compound	case	functional	remark	integrated IR absorption intensity per cell, polarised along the surface normal [km/mol]
OH-terminated α-cristobalite SiO<sub>2</sub>(101) with 4.9 single Si-OH groups per nm²	band of the rock of CH3 bonded to N (mixed with the antisymmetric deformation of CH3 bonded to N; Si-N stretch of N bonded to two C and Si; the highest in wavenumber of 4 such; one mode per cell) at the reacting site after the step Hf-O-H* + SiH(NMe2)3 → Hf-O-SiH(NMe2)2* + HNMe2 (earlier: HfCl4 binds at O-H and loses Cl as HCl, then H2O replaces the grafted group's Cl with OH, releasing HCl (three times)), 1.6 nm² cell	PBEsol	not checked against measurements; the product may have lower forms	0.1